Simulation summary

SrAl₂O₄ (strontium aluminate) in No. 5, (100) surface plane, top layer Sr, then 2 O, from the bulk band edges; HSE06 hybrid DFT; electron affinity 0.51 eV
SnTeSe₄ in No. 10; r2SCAN+rVV10; exfoliation energy 17.5 meV/Å²; exfoliation energy 76 meV/atom; exfoliation energy from a better stacking 18.3 meV/Å²
AgPuCl4 in C2/m; r2SCAN+rVV10; sizes of spin moments (with spin-orbit coupling, Pu) 4.52 μB
Na2BeB2O5 in C2/c, B vacancy, in the growth that favours it most; r2SCAN with HSE06 band edges; formation energy with Fermi level at valence band top (charge +2) 1.15 eV; formation energy with Fermi level at valence band top (charge +1) 1.46 eV; formation energy with Fermi level at valence band top (charge 0) 3.92 eV; formation energy with Fermi level at valence band top (charge -1) 7.10 eV; formation energy with Fermi level at valence band top (charge -2) 11.29 eV; formation energy with Fermi level at valence band top (charge -3) 16.23 eV
BaCaMgSbP in No. 36, oxygen incorporated on the antimony sublattice (O_Sb), optimal growth conditions for forming the defect; r2SCAN+rVV10 with HSE06 band edges; formation energy with Fermi level at valence band top (charge +1) 1.61 eV; formation energy with Fermi level at valence band top (charge 0) 2.81 eV; formation energy with Fermi level at valence band top (charge -1) 4.72 eV
InTa(PO₄)₂(SO₄) in No. 9, hydrogen interstitial defect (Hᵢ), optimal growth conditions for forming the defect; r2SCAN with HSE06 band edges; formation energy with Fermi level at valence band top (charge +1) -2.44 eV; formation energy with Fermi level at valence band top (charge 0) 1.25 eV; formation energy with Fermi level at valence band top (charge -1) 5.98 eV
HfPdGe in No. 11, (001) surface plane, top layer HfPdGe, then Pd; r2SCAN meta-GGA; work function 4.26 eV
AgMg₂GaSe₄ in No. 121, (101) surface plane, top layer half a plane of Ag, then Se; r2SCAN+rVV10; outer atoms move out from slab middle (Ag) -1.01 Å